At the PET-OMAD-S (machine-learned potential) level, ZrHfPd2Si4 in Pm shows a lowest optical phonon at the zone centre (negative if imaginary) of 72.39 cm⁻¹.